| Crystal | Space group | Theory | Result |
|---|---|---|---|
| IrTa<sub>3</sub>Hf<sub>2</sub> | P6<sub>3</sub>/mmc, No. 194 | r2SCAN | principal EFG component V<sub>zz</sub> at the Ir site -9.34 ×10²¹ V/m²; η of the EFG at Ir 0.00; size of the Ir NMR quadrupolar coupling C<sub>Q</sub> 184 MHz; highest nuclear quadrupole resonance frequency of iridium 92.1 MHz |
| Ga<sub>2</sub>IrHf<sub>2</sub> | P4/mnc, No. 128 | r2SCAN | principal EFG component V<sub>zz</sub> at the Ir site 5.31 ×10²¹ V/m²; η of the EFG at Ir 0.00 |
| IrMo<sub>2</sub>Ta<sub>3</sub> | P4/mmm, No. 123 | r2SCAN | principal EFG component V<sub>zz</sub> at the Ir site -27.3 ×10²¹ V/m²; η of the EFG at Ir 0.00 |
| Al<sub>3</sub>Ir<sub>2</sub>NiZrHf<sub>2</sub> | Amm2, No. 38 | r2SCAN | principal EFG component V<sub>zz</sub> at the Ir site 43.4 ×10²¹ V/m²; η of the EFG at Ir 0.03; size of the Ir NMR quadrupolar coupling C<sub>Q</sub> 857 MHz; highest nuclear quadrupole resonance frequency of iridium 429 MHz |
| LaIrPtAl5 | Imm2 | r2SCAN | principal EFG component V<sub>zz</sub> at the Ir site -0.96 ×10²¹ V/m²; η of the EFG at Ir 0.68 |
| IrNiGe<sub>2</sub> | P2<sub>1</sub>/m, No. 11 | r2SCAN | principal EFG component V<sub>zz</sub> at the Ir site 16.4 ×10²¹ V/m²; η of the EFG at Ir 0.26 |
| Np<sub>3</sub>UTl<sub>3</sub>S<sub>8</sub> | R-3m, No. 166 | r²SCAN+rVV10 | principal EFG component V<sub>zz</sub> at the Tl site -6.12 ×10²¹ V/m²; η of the EFG at Tl 0.13 |
| Ga<sub>3</sub>Ir<sub>2</sub>La<sub>2</sub> | C2/m, No. 12 | r2SCAN | principal EFG component V<sub>zz</sub> at the Ir site 22.6 ×10²¹ V/m²; η of the EFG at Ir 0.30 |
| AuNaS<sub>2</sub> | P2<sub>1</sub>/c, No. 14 | r2SCAN | principal EFG component V<sub>zz</sub> at the Au site 21.9 ×10²¹ V/m²; η of the EFG at Au 0.22 |
| NiCdHgF<sub>6</sub> | P-31c, No. 163 | r²SCAN+U | principal EFG component V<sub>zz</sub> at the Hg site 12.9 ×10²¹ V/m²; η of the EFG at Hg 0.00; size of the Hg NMR quadrupolar coupling C<sub>Q</sub> 121 MHz; highest nuclear quadrupole resonance frequency of mercury 60.4 MHz |
| IrVNb<sub>2</sub> | P4<sub>2</sub>/mmc, No. 131 | r2SCAN | principal EFG component V<sub>zz</sub> at the Ir site -3.65 ×10²¹ V/m²; η of the EFG at Ir 0.21; size of the Ir NMR quadrupolar coupling C<sub>Q</sub> 71.9 MHz; highest nuclear quadrupole resonance frequency of iridium 36.2 MHz |
| GaAuCa | P-6m2, No. 187 | r2SCAN | principal EFG component V<sub>zz</sub> at the Au site 39.5 ×10²¹ V/m²; η of the EFG at Au 0.00; size of the Au NMR quadrupolar coupling C<sub>Q</sub> 523 MHz; highest nuclear quadrupole resonance frequency of gold 262 MHz |
| TmOs2Si2 | I4/mmm, #139 | r2SCAN | principal EFG component V<sub>zz</sub> at the Os site 18.1 ×10²¹ V/m²; η of the EFG at Os 0.00; size of the Os NMR quadrupolar coupling C<sub>Q</sub> 376 MHz; highest nuclear quadrupole resonance frequency of osmium 188 MHz |
| Au<sub>2</sub>RhSr<sub>6</sub> | P2<sub>1</sub>/c, No. 14 | r2SCAN | principal EFG component V<sub>zz</sub> at the Rh site 1.07 ×10²¹ V/m²; principal EFG component V<sub>zz</sub> at the Au site 8.38 ×10²¹ V/m²; η of the EFG at Au 0.91; size of the Au NMR quadrupolar coupling C<sub>Q</sub> 111 MHz; highest nuclear quadrupole resonance frequency of gold 62.5 MHz |
| Pd8AuSe2 | Cm | r2SCAN | principal EFG component V<sub>zz</sub> at the Au site 10.7 ×10²¹ V/m²; η of the EFG at Au 0.21; size of the Au NMR quadrupolar coupling C<sub>Q</sub> 141 MHz; highest nuclear quadrupole resonance frequency of gold 71.2 MHz |
| AuPd<sub>8</sub>Sc<sub>2</sub> | C2/m, No. 12 | r2SCAN | principal EFG component V<sub>zz</sub> at the Au site -3.78 ×10²¹ V/m²; η of the EFG at Au 0.93 |